DFT results

A 2D sheet of orthorhombic ordered InSe₀.₇₅S₀.₂₅ [Pmn2₁] (1L) was studied in PBE+D3(BJ), where its formation enthalpy equals -0.44 eV per atom.

Substitutional Al on the Ge site (Al_Ge) in tetragonal WGe₂ [I4/mmm] (1 out of 18) was studied in optB88-vdW (remark: doubtful: it includes the strain energy of another functional's geometry), where its substitution energy E_sub equals -0.88 eV.

Within DFT-LDA, the (110) surface plane of tetragonal Co₂FeMn [P4mm] (film thickness 5.1 Å) (remark: doubtful: it includes the strain energy of another functional's geometry) is found to have a surface energy γ of 4.07 J/m^2.

Within DFT (PBEsol), rock-salt CsBr [Fm-3m] is found to have a V/N of 46.7 Å³/atom.

The (110) surface of B2 HfRu [Pm-3m] (11.5 Å film) was studied in DFT (PBE), where its mean nearest-neighbour distance equals 2.750 Å, its separation of the film's two opposite outermost atomic planes equals 9.181 Å and its shortest nearest-neighbor distance equals 2.665 Å.

Within DFT (PBEsol), the (100) surface plane of tetragonal SnSi₂ [I4/mmm] (film thickness 5.0 Å) is found to have a surface energy γ of 0.56 J/m^2.

Within hybrid DFT (HSE06), the (100) surface plane of orthorhombic LiP₅ [Pna2₁] (film thickness 10.5 Å) is found to have a calculated Eg^dir of 1.413 eV.

A neutral Au vacancy (V_Au) (10-fold site) in monoclinic Ga₈Au₃Sc₃ [C2/m] (supercell size: 28 atoms) was studied in DFT (PBE), where its density of states within about 0.4 eV of the Fermi energy equals 0.408 states/eV per atom.

Within DFT (PBEsol), orthorhombic ordered Hf₀.₅Ti₀.₅Si₂ [Amm2] (remark: doubtful: it includes the strain energy of another functional's geometry) is found to have a formation enthalpy of -0.67 eV per atom.

cubic TiAgTlCsF₆ [F-43m] was studied in DFT (r2SCAN), where its largest single-site spin moment (m_max) equals 0.846 μB.

A 2D sheet of rhombohedral NiClBr [R3m] (1L) was studied in DFT-LDA, where its calculated band-gap energy equals 0.58 eV.

Within hybrid DFT (HSE06), rhombohedral NiClI [R3m] is found to have a calculated band-gap energy of 2.03 eV.